First-principles data

crystal  symmetry  case  theory  remark  result
SnSe2  R-3m  -  rVV10  -  density of states within about 0.4 eV of the Fermi energy 0.389 states/eV per atom
IrNbSi2  Pmc21  -  r2SCAN meta-GGA  -  volume 15 Å3/atom
MgHg4SeTe4  Imm2  at 1 GPa  LC-ωPBE  -  volume 31 Å3/atom
hexagonal Gd2O3  -  +3.38% shear deformation between [1-100] and [0001]  PBEsol+SOC  -  magnetic moment 2.8 μ_B/atom
Al6CuBa  P4/mmm  -  SOGGA  -  ΔEf -0.2 eV per atom
RuCaAs  P-6m2  -  r2SCAN meta-GGA  -  ρλ along the c-axis 28.54 10⁻¹⁶ Ω m²
Pt3Co  C2/m  biaxial ε∥ = +1.2%, (001) plane  r2SCAN meta-GGA  -  longest Pt–neighbour distance in the first coordination sphere 2.810 angstrom; strain along the (001) plane normal -1.199 %
GaSc3AlN5  R3m  -  PET-OMat-S (machine-learned potential)  -  incompressibility 197 GPa
Zn4HgSe2Te3  R3m  -  Stillinger-Weber (force field)  without LO-TO splitting  ω_max(Γ) 306 cm^-1
Ba2CuZn  R3m  at 1.5 GPa  r2SCAN meta-GGA  -  lowest optical-branch frequency at the BZ center (negative for an imaginary mode) 39.44 cm^-1
Mo  Fddd  -  DFT (PBEsol)  without LO-TO splitting  ω_max(Γ) 233 cm^-1
AlGaBP3  Imm2  -  MACE-MPA-0 (machine-learned potential)  -  incompressibility 87 GPa